Calculated properties

| formula | space group | theory | remark | result |
|---|---|---|---|---|
| Mg2CdO3 | Cc | r2SCAN meta-GGA | signs depend on the cell's orientation | r33^ion -0.75 pm/V; r11^ion 0.91 pm/V; r62^ion -0.80 pm/V; r21^ion -0.77 pm/V; r13^ion 0.65 pm/V; r23^ion 0.56 pm/V |
| AlNb3(PO4)6 | R3 | r2SCAN meta-GGA | signs depend on the cell's orientation | r33^ion 1.25 pm/V; r11^ion 0.76 pm/V; r22^ion -0.32 pm/V; r13^ion -0.36 pm/V; r51^ion 0.10 pm/V; r41^ion -0.21 pm/V |